Computed values

r²SCAN+rVV10 predicts that a shorted PbTiO3-based FeCAP (P4mm phase, (001) orientation) with Pt(001) electrodes (17 cation planes thick, ending in PbO, fcc Pt strained to fit the film, abrupt single-domain model, with Ba in place of all the outermost cations at its top interface, polarized away from the top interface, at the interface that the polarization points away from) (remark: not checked against measurements) has a distance from the film's outermost cations to the electrode's first plane of 2.91 Å, a buckling of the electrode's first plane of 0.38 Å, a Bader charge of the nearer half of the electrode of 0.81 e/nm², a mean Bader charge of the film's outermost O of -1.06 e and a greatest height of the film's O beyond its outermost cations of 0.75 Å. r²SCAN+rVV10 gives a shorted capacitor of wurtzite Al0.67Sc0.33N (0001) between Mo(110) electrodes (8 cation planes thick, ordered alloy with zigzag chains of the rarer cation, bcc Mo strained to fit the film, single domain, with 1/3 O added for each outermost cation at its top interface, polarized toward the top interface, at the interface that the polarization points away from) (remark: not checked against measurements; an interface reacted) a distance from the film's outermost cations to the electrode's first plane of 2.55 Å, a buckling of the electrode's first plane of 0.29 Å, a Bader charge of the nearer half of the electrode of 3.32 e/nm², a mean Bader charge of the film's outermost N of -2.01 e and a greatest height of the film's N beyond its outermost cations of 0.86 Å. r²SCAN+rVV10 gives a Pca2_1 Hf0.5Zr0.5O2(001) ferroelectric capacitor with Ni(001) electrodes under short-circuit boundary conditions (N = 10 cation planes, ordered solid solution, fcc Ni coherently strained to the film, abrupt single-domain slab, P measured from cubic Fm-3m fluorite, interface the polarization points away from) (remark: not checked against measurements) a distance from the film's outermost cations to the electrode's first plane of 2.76 Å, a buckling of the electrode's first plane of 0.35 Å, a Bader charge of the nearer half of the electrode of 2.20 e/nm², a mean magnetic moment in the electrode's first plane of 0.79 μB, a mean Bader charge of the film's outermost O of -1.23 e and a greatest height of the film's O beyond its outermost cations of 1.27 Å. r²SCAN+rVV10 gives a shorted capacitor of tetragonal (P42/nmc) Hf0.5Zr0.5O2 (100) between N-ended TiN(111) electrodes (8 cation planes thick, ordered alloy, clamped to the polar phase's lattice, pseudocubic indices, fourfold axis in the plane along the polar phase's long axis, rock-salt TiN strained to fit the film, abrupt single-domain model, at the wider of its two interfaces) (remark: not checked against measurements; the film didn't stay uniform, so its phase and any polarization are only the starting ones; an electrode reconstructed; the film reconstructed here) a distance from the film's outermost cations to the electrode's first plane of 3.24 Å, a buckling of the electrode's first plane of 0.31 Å, a Bader charge of the nearer half of the electrode of 0.16 e/nm², a mean Bader charge of the film's outermost O of -1.28 e and a greatest height of the film's O beyond its outermost cations of 0.85 Å. r²SCAN+rVV10 predicts that a shorted capacitor of wurtzite Al0.67Sc0.33N (0001) between Pt(111) electrodes (8 cation planes thick, ordered alloy with zigzag chains of the rarer cation, fcc Pt strained to fit the film, abrupt single-domain model, with Nb in place of the metal of the electrode's first plane at its top interface, polarized away from the top interface, at the interface that the polarization points away from) (remark: not checked against measurements; an electrode reconstructed) has a distance from the film's outermost cations to the electrode's first plane of 2.55 Å, a buckling of the electrode's first plane of 0.07 Å, a Bader charge of the nearer half of the electrode of 5.27 e/nm², a mean Bader charge of the film's outermost N of -2.10 e and a greatest height of the film's N beyond its outermost cations of 0.84 Å. r²SCAN+rVV10 predicts that a Pca2_1 Hf0.5Zr0.5O2(111) ferroelectric capacitor with Pt(111) electrodes under short-circuit boundary conditions (6 cation planes thick, ordered alloy, fcc Pt strained to fit the film, abrupt single-domain model, polarization counted from cubic fluorite, with 1/2 O removed for each outermost cation at its top interface, polarized away from the top interface, at the interface that the polarization points away from) (remark: not checked against measurements) has a distance from the film's outermost cations to the electrode's first plane of 2.60 Å, a buckling of the electrode's first plane of 0.58 Å, a Bader charge of the nearer half of the electrode of -3.79 e/nm², a mean Bader charge of the film's outermost O of -1.26 e and a greatest height of the film's O beyond its outermost cations of 0.61 Å. r²SCAN+rVV10 predicts that a shorted capacitor of wurtzite Al0.67Sc0.33N (0001) between Ti-ended TiN(111) electrodes (8 cation planes thick, ordered alloy with zigzag chains of the rarer cation, rock-salt TiN strained to fit the film, single domain, with In in place of all the outermost cations at its top interface, polarized toward the top interface, at the interface that the polarization points toward) (remark: not checked against measurements; the electrode is strained by up to 5.6%; an interface reacted; the film reconstructed here) has a distance from the film's outermost cations to the electrode's first plane of 2.83 Å, a buckling of the electrode's first plane of 0.07 Å, a Bader charge of the nearer half of the electrode of 12.22 e/nm², a mean Bader charge of the film's outermost N of -1.58 e and a greatest height of the film's N beyond its outermost cations of 1.70 Å. r²SCAN+rVV10 gives a shorted capacitor of tetragonal (P42/nmc) Hf0.5Zr0.5O2 (100) between O-ended RuO2(100) electrodes (8 cation planes thick, ordered alloy, clamped to the polar phase's lattice, pseudocubic indices, fourfold axis in the plane along the polar phase's long axis, rutile RuO2 strained to fit the film, abrupt single-domain model, at the narrower of its two interfaces) (remark: not checked against measurements; an electrode reconstructed; the film reconstructed here) a distance from the film's outermost cations to the electrode's first plane of 1.59 Å, a buckling of the electrode's first plane of 0.78 Å, a Bader charge of the nearer half of the electrode of -1.46 e/nm², a mean Bader charge of the film's outermost O of -1.12 e and a greatest height of the film's O beyond its outermost cations of 1.56 Å. r²SCAN+rVV10 predicts that a short-circuited W(110)/ZrO2(001)/W(110) capacitor with a polar Pca2_1 film (8 cation planes thick, bcc W strained to fit the film, abrupt single-domain model, polarization counted from cubic fluorite, with 1/2 F added for each outermost cation at its top interface, polarized toward the top interface, at the interface that the polarization points away from) (remark: not checked against measurements) has a distance from the film's outermost cations to the electrode's first plane of 2.79 Å, a buckling of the electrode's first plane of 0.24 Å, a Bader charge of the nearer half of the electrode of 3.11 e/nm², a mean Bader charge of the film's outermost O of -1.26 e and a greatest height of the film's O beyond its outermost cations of 1.41 Å. r²SCAN+rVV10 predicts that a shorted capacitor of wurtzite Al0.67Sc0.33N (0001) between Pd(110) electrodes (8 cation planes thick, ordered alloy with zigzag chains of the rarer cation, fcc Pd strained to fit the film, abrupt single-domain model, at the interface that the polarization points away from) (remark: not checked against measurements; the electrode is strained by up to 5.6%; an electrode reconstructed) has a distance from the film's outermost cations to the electrode's first plane of 2.40 Å, a buckling of the electrode's first plane of 0.46 Å, a Bader charge of the nearer half of the electrode of 0.76 e/nm², a mean Bader charge of the film's outermost N of -1.87 e and a greatest height of the film's N beyond its outermost cations of 0.62 Å. r²SCAN+rVV10 predicts that a short-circuited Ru(0001)/Hf0.5Zr0.5O2(111)/Ru(0001) capacitor with a polar Pca2_1 film (6 cation planes thick, ordered alloy, hcp Ru strained to fit the film, abrupt single-domain model, polarization counted from cubic fluorite, with Pt in place of the metal of the electrode's first plane at its top interface, polarized toward the top interface, at the interface that the polarization points away from) (remark: not checked against measurements) has a distance from the film's outermost cations to the electrode's first plane of 2.89 Å, a buckling of the electrode's first plane of 0.15 Å, a Bader charge of the nearer half of the electrode of 1.25 e/nm², a mean Bader charge of the film's outermost O of -1.24 e and a greatest height of the film's O beyond its outermost cations of 0.98 Å. r²SCAN+rVV10 predicts that a shorted capacitor of tetragonal (P4mm) PbTiO3 (001) between Cr(001) electrodes (16 cation planes thick, ending in TiO2 below and PbO above, bcc Cr strained to fit the film, abrupt single-domain model, polarized toward the top interface, at the interface that the polarization points away from) (remark: not checked against measurements) has a distance from the film's outermost cations to the electrode's first plane of 2.20 Å, a buckling of the electrode's first plane of 0.00 Å, a Bader charge of the nearer half of the electrode of 4.11 e/nm², a mean Bader charge of the film's outermost O of -1.23 e and a greatest height of the film's O beyond its outermost cations of 0.33 Å. r²SCAN+rVV10 predicts that a shorted capacitor of polar (Pca21) Hf0.5Zr0.5O2 (001) on Ti-ended TiN(111) and under Mo(110) (8 cation planes thick, ordered alloy, rock-salt TiN and bcc Mo strained to fit the film, abrupt single-domain model, polarization counted from cubic fluorite, polarized away from the top interface, at the interface that the polarization points toward) (remark: not checked against measurements; the film became distorted at an interface; the film reconstructed here) has a distance from the film's outermost cations to the electrode's first plane of 2.64 Å, a buckling of the electrode's first plane of 0.19 Å, a Bader charge of the nearer half of the electrode of 5.90 e/nm², a mean Bader charge of the film's outermost O of -1.42 e and a greatest height of the film's O beyond its outermost cations of 1.56 Å. r²SCAN+rVV10 predicts that a ferroelectric Pca2_1 Hf0.5Zr0.5O2(001) film sandwiched between Ta-terminated TaN(111) electrodes under short-circuit conditions (8 cation planes thick, ordered alloy, rock-salt TaN strained to fit the film, abrupt single-domain model, polarization counted from cubic fluorite, with 1/2 F added for each outermost cation at its top interface, polarized away from the top interface, at the interface that the polarization points toward) (remark: not checked against measurements; an electrode reconstructed) has a distance from the film's outermost cations to the electrode's first plane of 2.56 Å, a buckling of the electrode's first plane of 0.40 Å, a Bader charge of the nearer half of the electrode of 1.47 e/nm², a mean Bader charge of the film's outermost O of -1.32 e and a greatest height of the film's O beyond its outermost cations of 1.04 Å. r²SCAN+rVV10 gives a shorted BaTiO3-based FeCAP (P4mm phase, (001) orientation) with Cr(001) electrodes (16 cation planes thick, ending in TiO2 below and BaO above, bcc Cr strained to fit the film, abrupt single-domain model, polarized away from the top interface, reached by spontaneous reversal from the opposite polarity, at the interface that the polarization points toward) (remark: not checked against measurements) a distance from the film's outermost cations to the electrode's first plane of 1.80 Å, a buckling of the electrode's first plane of 0.00 Å, a Bader charge of the nearer half of the electrode of 2.90 e/nm², a mean Bader charge of the film's outermost O of -1.27 e and a greatest height of the film's O beyond its outermost cations of -0.08 Å. r²SCAN+rVV10 predicts that a ferroelectric Pca2_1 ZrO2(001) film sandwiched between Ti-terminated TiN(111) electrodes under short-circuit conditions (8 cation planes thick, rock-salt TiN strained to fit the film, abrupt single-domain model, polarization counted from cubic fluorite, with 1/2 H added for each outermost cation at its top interface, polarized toward the top interface, at the interface that the polarization points away from) (remark: not checked against measurements) has a distance from the film's outermost cations to the electrode's first plane of 2.79 Å, a buckling of the electrode's first plane of 0.18 Å, a Bader charge of the nearer half of the electrode of 5.95 e/nm², a mean Bader charge of the film's outermost O of -1.41 e and a greatest height of the film's O beyond its outermost cations of 1.66 Å.